CH$_{3}$-terminated Si(111) (one CH$_{3}$ per surface Si atom), C atom (in CO2; bonded to 2 O, and to C of the surface) of reacted CO2 (turned into C2H3O2 (with CH3 from the slab, on Si)), surface coverage 0.87 nm⁻² by r2SCAN ΔSCF on r2SCAN+rVV10 geometries (remark: not checked against measurements; other products may be lower) => initial-state part of the C 1s shift (relative to C bonded to 2 O in gaseous CO2) -1.40 eV
amorphous SiO2 with 4.1 OH per nm², bis(cyclopentadienyl)dihydridomolybdenum adsorbed, 1.45 nm² cell by r2SCAN+rVV10 (remark: one patch of a glass that a learned potential made; the slab has a lower form) => shortest distance from the molecule's Mo to the surface's H 2.73 Å, net Bader charge of the adsorbed molecule 0.11 e
amorphous InGaZnO$_{4}$ with 6.9 OH groups/nm², N atom (bonded to 2 C and Hf, and to Ga of the surface) of intact adsorbed Hf(NMe2)4, surface coverage 0.86 nm⁻² by HSE06 ΔSCF on r2SCAN+rVV10 geometries (remark: not checked against measurements; one small patch, and a learned potential made the glass; the surface is metastable, as it has a lower form) => core-level N 1s binding-energy shift (relative to N bonded to 2 C and Hf in gaseous Hf(NMe2)4) 0.52 eV
polar dissociation of an isolated SnF$_{4}$(NH$_{3}$) molecule to SnF$_{4}$⁻ and NH$_{3}$⁺ by electron impact by B2GP-PLYP-D3(BJ)//ωB97X-D3(BJ) (remark: not checked against measurements) => thermochemical threshold energy at 0 K 8.77 eV
antipolar Pbca-HfO$_{2}$ with 6.25% of the host cations replaced by cerium, film constrained in plane to the (111) net of the polar phase, biaxially strained by +2%, own lowest-energy orientation, alloy modeled by one Hf$_{30}$Ce$_{2}$O$_{64}$ SQS by r2SCAN (remark: not checked against measurements) => energy relative to the polar Pca21 film -4.2 meV per formula unit
freestanding (001)-oriented ZrO$_{2}$ thin film 3 cation layers thick, cut from the ferroelectric orthorhombic Pca2_1 phase, polar along c, 1×2 lateral cell, O²⁻ excess on the positive face and equal deficit on the negative face, each 1 per 53 Å² by one-shot HSE06 on r2SCAN+rVV10 orbitals and geometries (remark: not checked against measurements; it may have no barrier to the lower form; only metastable; the k-mesh can miss a band edge) => electron affinity (from the bulk band edge, polarization's positive face) 3.46 eV, electron affinity (from the bulk band edge, polarization's negative face) 2.77 eV
Hf$_{0.5}$Zr$_{0.5}$O$_{2}$ (Pca2₁), relaxed lattice parameters and positions (zero stress), one Hf$_{16}$Zr$_{16}$O$_{64}$ SQS, no configurational averaging by HSE06 on r2SCAN+rVV10 geometries => theoretical band gap 5.72 eV
wurtzite GaN with Zn on 12.5% of the cation sites and Sn on 12.5% of the cation sites, stress-free, one quasi-random Ga36Zn6Sn6N48 cell by HSE06 (remark: not checked against measurements) => electromechanical coupling kt² 2.1 %
amorphous indium gallium oxide (1:5 In:Ga) with one O replaced by N, at an O position whose bonds to Ga were 1.89, 1.93, 2.06 and 2.28 Å long before the defect was created by r2SCAN (remark: a learned potential made the glass; not checked against measurements, and a related check on crystals missed; one site in one model; includes a lasting rearrangement of the glass) => transition level above valence band (+1/-1) 0.78 eV
CH$_{3}$F* ⟶ CH$_{3}$* + F* at the Al-terminated (110) facet of γ-phase TiAl by harmonic transition-state theory on r2SCAN+rVV10//rev-vdW-DF2 (remark: the same calculation in rev-vdW-DF2 missed its lab check on barriers; the energy of spin polarization is rev-vdW-DF2's; the program warned about an electronic state; the slab's lower magnetic state isn't used) => log10 of the forward rate constant in s⁻¹ (200 °C) 6.7, log10 of the forward rate constant in s⁻¹ (300 °C) 7.8, log10 of the forward rate constant in s⁻¹ (400 °C) 8.6, log10 of the backward rate constant in s⁻¹ (300 °C, per site at unit coverages) -7.6, log10 of the reaction probability per collision from the gas (300 °C) -4.2
Ir(cyclo[C(CH2)CHCHCHCH])(cod) adsorbed on Ir(111), cod: 1,5-cyclooctadiene by r2SCAN+rVV10//rev-vdW-DF2 (remark: the same calculation in rev-vdW-DF2 missed its lab check) => formation energy (against Ir(s), CH4(g) and H2(g)) 12.35 eV
interstitial H in a heterostructure of amorphous HfO$_{2}$ between TiN(001) electrodes carrying 5.2 extra O per square nanometre, 3.2 Å deep in the electrode from interface 1, areal density 8.6×10¹³ cm⁻² by LAK (remark: one site in one model) => Bader charge of the H atom -0.42 e